Calculated properties

Task: estimate the HSE06//r²SCAN+rVV10 result for initially unpassivated 4H-SiC(11-20) with 7.5 nm⁻² adsorbed F (periodic surface cell, 1.07 nm² in area) (remark: r2SCAN+rVV10 missed its lab check on level shifts).
Answer: highest occupied level of the slab's upper half (relative to vacuum) -7.61 eV and lowest unoccupied level of the slab's upper half (relative to vacuum) -5.66 eV

Task: estimate the PBEsol on HSE06 geometries result for an Al substitutional on Zr next to a Ta substitutional on Zr (Al<sub>Zr</sub>–Ta<sub>Zr</sub>) in m-ZrO<sub>2</sub> (charge -1, spin 1/2, about C1 symmetry, nucleus: Zr with 7 O at 2.06 to 2.34 Å, 3.24 Å from the atom with the most spin) (remark: hardly checked against measurements for such a metal; the isotropic part is numerically unsure by about 3 MHz; the isotropic part lacks core polarization).
Answer: isotropic ⁹¹Zr hyperfine coupling a 13.7 MHz

Q: What does r2SCAN give for a Ga atom (bonded to 5 O; 2.34 Å from the defect) at interstitial H (charge -1; as a hydroxyl; nearest metals Ga at 2.3 Å, In at 2.5 Å, In at 2.5 Å, In at 2.8 Å and Ga at 3.1 Å) in a-InGaO (In:Ga = 1:2) (remark: not checked against measurements; a learned potential made the glass; metals trap two of the electrons, and in HSE06 such forms are almost never as stable as charge +1; includes a lasting rearrangement of the glass; without the cell's charged background, about 0.2 eV higher per unit of positive charge; with the core hole its sign may differ)?
A: The initial-state Ga 1s binding-energy shift (relative to its element's mean in the defect-free film) is 0.07 eV and the initial-state Ga 1s binding-energy shift (relative to the same atom without the defect) is 0.35 eV.

Q: What does r²SCAN on r²SCAN+rVV10 geometries give for a Si atom (in C6H18SbSi2Sn; bonded to 3 C and Sb; one of 2 alike) of the adsorbed product of the step O-SnCl* + Sb(SiMe3)3 → O-Sn(Sb(SiMe3)2)* + SiMe3Cl (earlier: SnCl2 binds at O-H and loses Cl as HCl) on α-cristobalite SiO<sub>2</sub>(101) with 4.9 Q³ silanols/nm² (0.61 nm⁻² coverage) (remark: the product may have lower forms)?
A: The Bader charge of Si (ground state) is 2.18 e.

Task: estimate the r²SCAN ΔSCF on r²SCAN+rVV10 geometries result for an O atom (bonded to O, and to Ti of the surface; one of 2 alike) of intact adsorbed O3 on TiN(111) with a complete NH monolayer at the would-be N positions (1.08 nm⁻² coverage) (remark: its lab check passed, but had no case like this; an idealized termination; at best metastable, as a reacted form is lower; a bond of the surface opens).
Answer: core-level O 1s binding energy (from the Fermi level, calibrated to one measured line) 531.24 eV

Task: estimate the r2SCAN result for a F substitutional on O next to a F substitutional on O (F<sub>O</sub>–F<sub>O</sub>) in wurtzite BeO (P6<sub>3</sub>mc) (charge -2, atom: Be with 2 O at 1.74 to 1.83 Å, 2 Be at 2.05 to 2.20 Å and 1 F at 2.12 Å, 1.2 Å from the defect) (remark: leaves out electrons in basins with no nucleus).
Answer: Bader charge of Be (ground state) 1.56 e and change in the Bader charge of Be (from the perfect crystal) -0.16 e

Q: What does r²SCAN ΔSCF on r²SCAN+rVV10 geometries give for an N atom (in C8H21N2Si; bonded to H, C and Si) of reacted SiH2(NHtBu)2 (split into C8H21N2Si (on O) and H (on Mo)) on Mo(110) with one threefold-site O atom per two top-layer Mo atoms (2×1 periodicity) (0.55 nm⁻² coverage) (remark: its lab check passed, but had no case like this; other products may be lower)?
A: The core-level N 1s binding energy (from the Fermi level, calibrated to one measured line) is 398.50 eV.

Task: estimate the LAK on r²SCAN geometries result for an O atom (bonded to 3 Ga; 2.77 Å from the defect) at an O vacancy (charge +2; the missing O was bonded to 3 Ga; nearest metals Ga at 1.6 Å, Ga at 2.0 Å, Ga at 2.1 Å, Ga at 3.6 Å and Ga at 3.6 Å) in amorphous Ga2O3 (remark: such values missed their lab check; a learned potential made the glass; includes a lasting rearrangement of the glass).
Answer: quadrupole coupling C_Q of ¹⁷O 4.97 MHz

Q: What does r²SCAN+rVV10//rev-vdW-DF2 give for SiH<sub>3</sub>OC(CH<sub>3</sub>)(CHC(CH<sub>3</sub>)(O))* → acac* + SiH<sub>3</sub>* on Ru(10-11) (acac: acetylacetonate) (remark: not checked against measurements; a lower, chelated state may have been missed)?
A: The reaction energy (each species adsorbed separately) is -4.15 eV.

Task: estimate the r²SCAN+rVV10 result for a gain peak (mostly the bend of OH bonded to three Al) in the infrared difference spectrum (after less before, reacting groups only, field normal to the surface, 20 cm-1 line width) of the step O-SiMe3* + Al2Me6 → O-Al2Me5* + SiMe4 (earlier: SiMe3(NMe2) binds at O-H and loses NMe2 as HNMe2) on hydroxylated α-Al<sub>2</sub>O<sub>3</sub>(0001) surface with 15.3 bridging OH groups per nm² (computational cell 1.4 nm² in area) (remark: such values missed their lab check in r2SCAN+rVV10; the product may have lower forms).
Answer: harmonic wavenumber 1278 cm-1

Task: estimate the DD-PBE0 on HSE06 geometries result for a Ti substitutional on Al next to a Zr substitutional on Al (Ti<sub>Al</sub>–Zr<sub>Al</sub>) in wurtzite AlN (P6<sub>3</sub>mc) (q = -1, S = 1/2, approximate Cs symmetry) (remark: the ground state is unsure).
Answer: net spin on all the Al atoms 0.21 electrons, net spin on all the N atoms 0.26 electrons, net spin on all the Ti atoms 0.11 electrons and net spin on all the Zr atoms 0.42 electrons

Q: What does harmonic transition-state theory on RPBE//rev-vdW-DF2 give for the reaction Rh(C2H4)2(Cp)* + H* → Rh(C2H4)2* + CpH* on Rh(100) (remark: an adsorbate's ring lies on the surface, and has nearly left its metal; the path may rise further; the barrier may be far too high, as the path may not begin at the reactant's lowest pose; only an estimate, as no saddle converged)?
A: The log10 of the forward rate constant in s⁻¹ (200 °C, per site at unit coverages) is 2.5, the log10 of the forward rate constant in s⁻¹ (300 °C, per site at unit coverages) is 4.3 and the log10 of the forward rate constant in s⁻¹ (400 °C, per site at unit coverages) is 5.5.

Task: estimate the RPBE-D3(0) on r²SCAN+rVV10 geometries result for one Cl atom on free-standing monolayer h-BN with a four-atom hole (one N and its three neighbours) whose 6 rim atoms each carry one H (at the transition state for passing through).
Answer: net spin moment 1 μB

Q: What does PBEsol ΔSCF on r²SCAN+rVV10 geometries give for a P atom (bonded to 3 O and C) of intact adsorbed BuPO3H2 on bare Cu(111) (coverage 0.67 per nm²) (remark: its lab check passed, but had no case like this)?
A: The core-level P 2p3/2 binding energy (from the Fermi level, calibrated to one measured line) is 133.53 eV.

Task: estimate the r2SCAN result for an unsupported 0.76-nm-thick nanosheet with (10-10) faces, made of Ti (P6<sub>3</sub>/mmc) (6 atomic layers thick, outermost Ti layer on each side 0.85 Å from the subsurface layer before relaxation) (remark: a lower magnetic state may have been missed; the relaxation wasn't fully converged; magnetic here, unlike the bulk, perhaps spuriously; functionals differ widely on its moments).
Answer: largest atomic magnetic moment 1.17 μB, lowest atomic magnetic moment (negative if opposed to the largest) -0.04 μB and net sum of the atomic magnetic moments (per 6-atom cell) 2.24 μB

Q: What does r2SCAN give for a Be substitutional on B next to a N monovacancy (Be<sub>B</sub>–V<sub>N</sub>) in BN (F-43m) (charge 0, atom: N with 3 B at 1.52 to 1.54 Å and 1 Be at 1.63 Å, 1.6 Å from the defect) (remark: the vacancy's electrons may be shared out unevenly)?
A: The Bader charge of N (ground state) is -2.26 e and the change in the Bader charge of N (from the perfect crystal) is -0.07 e.